V₆Nb [R3̄] by DFT-HSE06 => density of states within about 0.4 eV of the Fermi energy 1.068 states/eV per atom